Computed values

Crystal & Space group & System & Method & Remark & Result \\
\hline
CH3N adsorbed on Mo(110) & - & - & optB88-vdW//rev-vdW-DF2 & the same calculation in rev-vdW-DF2 missed its lab check & formation energy referenced to gas-phase CH$_4$, NH$_3$ and H$_2$ -0.73 eV \\
wurtzite-structure Al$_{0.67}$Sc$_{0.33}$N with 8.33% of its cation sites occupied by Y & - & (0001) film, -3% biaxial strain, one Al$_{28}$Sc$_{16}$Y$_4$N$_{48}$ SQS, single-domain & PBEsol & not checked against measurements & piezoelectric tensor component e$_{33}$ 1.86 C m⁻²; piezoelectric tensor component e$_{31}$ -0.70 C m⁻²; piezoelectric tensor component e$_{15}$ -0.53 C m⁻²; thin-film piezoelectric stress constant e31,f (clamped) -1.71 C m⁻² \\
amorphous Si3N4 with 4.3 NH2 and 4.3 NH per nm² & - & reaction N-H* + IiPr → N* and (IiPr·H)* (IiPr = 1,3-diisopropylimidazol-2-ylidene), 2.33 nm² cell & rev-vdW-DF2//r²SCAN+rVV10 & r2SCAN+rVV10 missed its lab check on barriers; its edge-sharing tetrahedra may be unusually reactive; one patch of a glass that a learned potential made; the slab has a lower form & transition-state energy relative to the adsorbed state 0.48 eV; E$_{TS}$ − E(separated reactants) -0.56 eV \\
an O vacancy holding one H in amorphous InGaZnO4 of low density (4.75 g/cm³) & - & mean over sites & HSE06 + transition-state theory with r²SCAN prefactors & a learned potential made the glass; not checked against measurements & log10 rate constant (s⁻¹) at 100 °C for transfer of H from metal to oxygen forming OH, lowest-barrier path, charge state +1 -1.9; log10 rate constant (s⁻¹) at 250 °C for transfer of H from metal to oxygen forming OH, lowest-barrier path, charge state +1 2.4; log10 rate constant (s⁻¹) at 400 °C for transfer of H from metal to oxygen forming OH, lowest-barrier path, charge state +1 4.9 \\
In-Ga-Zn oxide (amorphous, 5:1:3 metal atomic ratio) & - & In atom (bonded to 6 O; 3.91 Å from the defect) at an O vacancy holding one H (charge -1; as H on metal; the missing O was bonded to 2 In, 1 Ga and 1 Zn; nearest metals Ga at 2.0 Å, In at 2.2 Å, In at 2.2 Å, Zn at 2.3 Å and In at 3.4 Å) & r²SCAN & not checked against measurements; a learned potential made the glass; it may ionize in a larger cell; metals trap two of the electrons, and in HSE06 such forms are almost never as stable as charge +1; without the cell's charged background, about 0.2 eV higher per unit of positive charge; with the core hole its sign may differ & initial-state In 1s core-level binding energy shift relative to the In average in the defect-free film -0.15 eV; defect-induced initial-state shift in the In 1s binding energy of the same atom -0.02 eV \\
rhodium (Rh) & Fm$\bar{3}$m & one-dimensional strain normal to (100), laterally clamped & r²SCAN & run without spin, though a magnetic state lies lower at the highest stress; past the first instability in r2SCAN & length of the most stretched Rh–Rh bond at 12% tensile strain 2.853 Å; length of the most stretched Rh–Rh bond at 15% tensile strain 2.896 Å; length of the most stretched Rh–Rh bond at 18% tensile strain 2.939 Å; length of the most stretched Rh–Rh bond at 21% tensile strain 2.983 Å; length of the most stretched Rh–Rh bond at 24% tensile strain 3.027 Å; length of the most stretched Rh–Rh bond at 27% tensile strain 3.071 Å \\
(101)-oriented SiO$_2$ in the alpha-cristobalite phase with 4.9 surface F atoms per nm² & - & etch step (*O)3SiF + CH3F(g) → (*O)2SiF2 + *OCH3 (CH3F breaking the Si-O back bond), A$_{cell}$ = 1.63 nm² & r²SCAN+rVV10 & not checked against measurements & initial-state adsorption energy E$_{ad}$ (negative for binding) -0.32 eV; reaction energy ΔE$_r$ (product relative to isolated reactants) 0.10 eV \\
SiGe (space group F-43m) doped with 7.3×10²⁰ cm⁻³ Bi occupying 3.12% of the Ge sublattice & - & atomically ordered alloy, neutral dopants on a regular lattice, r2SCAN cell of the dopant-free crystal, SOC off & TASK on r²SCAN geometries & not checked against measurements & VBM shift upon doping, with host-core alignment -0.029 eV; remaining spectral weight at the top of the valence band 99 %; Bi-projected weight of the valence-band edge 2.5 %; shift of the conduction band minimum on doping, referenced to the host atomic cores -0.119 eV; spectral weight P$_{Km}$(k) of the conduction band edge state 84 %; Bi character at the bottom of the conduction band 6.9 % \\
gaseous V(OMe)2⁺ & - & triplet, cation of: dimethoxovanadium & r²SCAN-D4//ωB97X-D3(BJ) & the singlet is spin-contaminated, so the true gap is probably about twice this & ΔE$_{elec}$(singlet − triplet) 0.15 eV \\
aqueous-phase reaction of H$_2$F$_3$⁻ with Si(SiH$_3$)$_2$(OH)-SiH$_3$ (Si cluster model) that breaks the Si-Si bond & - & 3 added explicit waters, c(etchant) = 1 mol/L, along the associative path & r²SCAN-D4/SMD//B3LYP-D4 & this method missed its lab check & G$_{rel}$ of the reactant complex (RC) at 25 °C, with the infinitely separated reactants set to zero 9.7 kJ mol⁻¹; ΔG$_{TS1}$ vs. isolated reactants (Si–F bond making plus 2 H transfers, T = 25 °C) 49.1 kJ mol⁻¹; G(first intermediate, adduct) − G(separated reactants) at 25 °C 44.4 kJ mol⁻¹; G$_{rel}$(TS2) for Si-Si scission and H transfer (T = 25 °C, isolated reactants = 0) 75.9 kJ mol⁻¹; Gibbs free energy change at 25 °C from the separated reactants to the second intermediate, with the bond broken and a new group bonded to the central atom 60.9 kJ mol⁻¹; ΔG(separated reactants → product complex) at 25 °C -70.3 kJ mol⁻¹ \\
bare NiAl(110) & - & C atom (in a molecule with no bond to the surface; bonded to 3 H and C; one of 2 alike) of intact adsorbed Ru(EtCp)2, coverage 1.08 per nm² & r²SCAN ΔSCF on r²SCAN+rVV10 geometries & not checked against measurements; the hole is probably overscreened in this small cell & core-level C 1s binding-energy shift (relative to C bonded to 3 H and C in gaseous Ru(EtCp)2, after adding the adsorbate-free surface's work function) -0.88 eV; final-state (screening) part of the C 1s shift (relative to C bonded to 3 H and C in gaseous Ru(EtCp)2, after adding the adsorbate-free surface's work function) -1.30 eV \\
gas-phase dissociation iPr-fmd → (CH3)2CHNCH + NiPr & - & parent molecule: the neutral radical of the N,N'-diisopropylformamidinato ligand & ωB97M-V//ωB97X-D3(BJ) & not checked against measurements & bond dissociation energy at 0 K 3.65 eV \\
amorphous HfO$_2$ surface with an OH density of 6.7 nm⁻² & - & tetrakis(dimethylamido)hafnium adsorbed on a full inhibitor layer of butylamine (bound by BuNH2 + OH* → C4H10N* + H2O; 4.2 per nm²), less one molecule per cell,, 1.19 nm² periodic slab, gas held at 10 Pa & transition-state theory on r²SCAN+rVV10 & not checked against measurements; one patch of a glass that a learned potential made; the adsorbed precursor has a lower state, perhaps behind a barrier; with estimated vibrations & base-10 logarithm of the equilibrium fractional coverage of the intact adsorbate at 250 °C, without reactions -7.5 \\
splitting of adsorbed Ta(NH)F$_4$ into adsorbed Ta(NH)F$_3$ and one fluorine adatom on the nitrogen-terminated (10$\bar{1}$1) plane of epsilon-phase TaN & - & - & r²SCAN+rVV10//rev-vdW-DF2 & the same calculation in rev-vdW-DF2 missed its lab check; the barrier may be too low, as DFT didn't follow the whole path & forward activation barrier from the adsorbed reactant 0.18 eV \\
TiN-capped fcc Cu(110) with a thin, melt-quenched cap & - & layer with 44 atoms nm⁻², mean of 2 structures, cell cross-section 108 Å² & LAK + Boltzmann transport & the same calculation in r2SCAN missed its lab check; a learned potential made the layer; so thin a layer can crystallize, which makes the result depend on the cell & fraction of drift momentum lost in surface scattering, 1 - p (0 if specular) 0.915; dρ/d(1/t) per surface in the thick-film limit, averaged over transport directions 12.06 μΩ cm nm; Δρ·d per surface, thick-film limit, I ∥ [1$\bar{1}$0] 11.70 μΩ cm nm; Δρ·d per surface, thick-film limit, I ∥ [001] 12.43 μΩ cm nm \\
clean (0001) surface of cobalt & - & surface Co atom (bonded to 9 Co, and to N and 3 Si of the adsorbate; level with the adsorbate-free surface's top heavy atom) beside reacted trisilylamine (split into H8NSi3 (on Co) and H (on Co)), coverage = 1.19/nm2 & r²SCAN on r²SCAN+rVV10 geometries & other products may be lower & net Bader charge of the cobalt atom in the ground state 0.14 e; final-state Bader charge of Co, including the core-hole charge 0.03 e; ground-state local spin moment of Co 1.82 Bohr magnetons; site-resolved Co spin moment after core-hole creation 0.53 Bohr magnetons \\
germanium (Ge) & - & tungsten on a lattice site, charge q = 0, 2S = 2, n$_{def}$ = 1×10²⁰ cm⁻³ & PBEsol (partly with r²SCAN force constants) + T-matrix and Boltzmann transport & the same calculation in r2SCAN missed its lab check; leaves out scattering by the defect's spin or reorientation; from a small supercell, whose images affect the defect strongly; the host's gap nearly or wholly closes in this functional & average mass-only phonon-defect scattering rate at 0.5 THz 0.036 ns⁻¹; average mass-only phonon-defect scattering rate at 1 THz 0.92 ns⁻¹; average mass-only phonon-defect scattering rate at 1.5 THz 23 ns⁻¹; average mass-only phonon-defect scattering rate at 2 THz 40 ns⁻¹; average mass-only phonon-defect scattering rate at 3 THz 19 ns⁻¹; average mass-only phonon-defect scattering rate at 4 THz 13 ns⁻¹ \\
Ruddlesden-Popper phase Ba$_2$TiO$_4$ & - & monodomain epitaxial (001) film, misfit strain 0%, I4/mmm symmetry, a ≤ b in the ideal RP setting, at 0 K and constant strain & LDA & the same calculation in r2SCAN+rVV10 missed its lab check; functionals disagree on whether it's polar & minimum eigenvalue of the total (electronic + ionic) dielectric tensor 19.8; middle eigenvalue of the static dielectric tensor 333; largest principal zero-frequency dielectric constant 333 \\
As replacing Si at the (103)[010] STGB in C11b MoSi$_2$ & - & one impurity atom per 0.99 nm² & r²SCAN & not checked against measurements & solute binding energy at the most stable site relative to a substitutional site in bulk MoSi$_2$, negative if bound -0.11 eV \\
Si(001)-(2×1)-H surface & - & reaction Si3H8(g) + H* → SiH3* + Si2H6(g) (exchange with a surface group; the molecule's Si atom gives one of its own H atoms to the leaving group, and takes the surface's) at a surface Si atom, in-plane supercell area 2.36 nm² & ωB97M-V//r²SCAN+rVV10 & not checked against measurements & pre-reaction adsorption energy, negative when bound -0.61 eV; ΔE$_{rxn}$ from the separated reactants to the separated products -0.27 eV; product-complex energy relative to the separated reactants (products adsorbed, not yet desorbed) -0.64 eV; energy cost of desorbing the gaseous product from the surface 0.37 eV \\
the gas-phase dissociation 1-C4F8 → CF2CFCF2CF2 + F & - & parent molecule: octafluoro-1-butene & r²SCAN-D4//ωB97X-D3(BJ) & not checked against measurements & bond dissociation energy at 0 K 5.20 eV \\
ferroelectric LiNbO3 & R3c & Na on Li's site & DD-RSH-CAM & a charge may not be stable & acceptor level (−/0) above E$_v$ 5.63 eV; acceptor level (−/0) below E$_c$ 0.67 eV \\
N-adsorbed Al(111) (θ = 7.3 N/nm², initially adsorbate-free surface) & - & 0.83 nm² slab cell & rev-vdW-DF2//r²SCAN+rVV10 & a rebuilt layer, which a real surface needn't reach; r2SCAN+rVV10 missed its lab check on level shifts & surface work function 4.25 eV; shift in work function (ΔΦ) caused by the surface modification 0.01 eV \\
uncovered Cu(111) compared with a SiOCH surrogate, methylated amorphous SiO$_2$ carrying 2.8 Si-bound CH$_3$ and 1.4 OH per nm² & - & initial uptake of trimethylaluminium with no inhibitor, partial pressure of the precursor: 10 Pa & transition-state theory on optB88-vdW//r²SCAN+rVV10 (no better than guessing on published processes) & r2SCAN+rVV10 missed its lab check on sticking probabilities; first steps on ideal surfaces, not a film's selectivity; one patch of a glass that a learned potential made; the limits are for a further step that takes 1 s or no time; the slab may have a lower form; this approach missed its lab check on selectivity; uptake on Cu(111) may be too high & lower estimate of log10 of the relative uptake rate, Cu(111) vs. SiOCH, at T = 150 °C -8.7; lower estimate of log10 of the relative uptake rate, Cu(111) vs. SiOCH, at T = 250 °C -7.9; lower estimate of log10 of the relative uptake rate, Cu(111) vs. SiOCH, at T = 350 °C -7.1; upper limit of log10 of the uptake rate on Cu(111) over that on SiOCH at 150 °C 0.0; upper limit of log10 of the uptake rate on Cu(111) over that on SiOCH at 250 °C -0.1; upper limit of log10 of the uptake rate on Cu(111) over that on SiOCH at 350 °C -0.3 \\